As measured, SiC (F-43m) has a smallest direct gap of 6.0 eV (cubic, 300 K). We ran PBE0 on 3C-SiC and found that its calculated lowest direct bandgap is 6.709 eV.